DFT results

crystal, symmetry, case, functional, remark, result
BiSbSTeSe, No. 8, -, SCAN, -, average electron effective mass 0.40 m0
FeGa₃ (iron trigallide), No. 136, "Cu_Ga defect (3-fold site), 1-in-24 replacement", r2SCAN+rVV10, doubtful, net μ_spin per cell 2 μ_B; maximum site-projected spin moment 1.526 μ_B